Calculated properties

With r2SCAN, we obtain for Fe$_2$O$_6$Sr (P$\bar{3}$1m, #162) (remark: not the ground state) a softest optical mode frequency at q = 0 (negative if unstable) of 124.9 cm^-1. Calculations on Al$_4$RuTi (Cmmm, #65) with SevenNet-l3i5 (machine-learned potential) yield a softest optical mode frequency at q = 0 (negative if unstable) of 78.32 cm^-1. Calculations on SbF$_3$ (antimony trifluoride) (Ama2, #40) (at p = 2 GPa) with r2SCAN+D3(BJ) yield a softest optical mode frequency at q = 0 (negative if unstable) of 60.34 cm^-1. With PET-OMAD-S (machine-learned potential), we obtain for chalcopyrite GeMgSb$_2$ a softest optical mode frequency at q = 0 (negative if unstable) of 35.18 cm^-1. Calculations on Al$_6$Ba$_2$CuPd (R$\bar{3}$m, #166) with PBEsol yield a softest optical mode frequency at q = 0 (negative if unstable) of 54.60 cm^-1. With r2SCAN, we obtain for CoScSi (P4/nmm, #129) a softest optical mode frequency at q = 0 (negative if unstable) of 178.6 cm^-1. Calculations on GaHf$_5$N$_4$ (I4/m, #87) (at p = 6 GPa) with PBEsol yield a softest optical mode frequency at q = 0 (negative if unstable) of 92.39 cm^-1. With vdW-DF2, we obtain for MoC (molybdenum monocarbide) (Cmcm, #63) a softest optical mode frequency at q = 0 (negative if unstable) of 113.9 cm^-1. With r2SCAN, we obtain for CoMo$_4$Nb (Cmm2, #35) (+0.8% (001) biaxial strain) a softest optical mode frequency at q = 0 (negative if unstable) of -40.05 cm^-1. With LDA, we obtain for Rb2Ag2SeTe (P-6m2) (-2% biaxial strain in the (10-10) plane) a softest optical mode frequency at q = 0 (negative if unstable) of 43.44 cm^-1. Calculations on BeCaSe$_2$ (I$\bar{4}$2d, #122) with PBEsol yield a softest optical mode frequency at q = 0 (negative if unstable) of 51.46 cm^-1, an orientationally averaged electronic relative permittivity ε$_r$,∞ of 6.573, an orientationally averaged refractive index in the long-wavelength limit of 2.564 and an optical anisotropy Δn (n$_e$ − n$_o$) of -0.092. Calculations on AgAlHg$_2$O$_4$ (I$\bar{4}$2m, #121) with PBEsol yield a softest optical mode frequency at q = 0 (negative if unstable) of -53.48 cm^-1.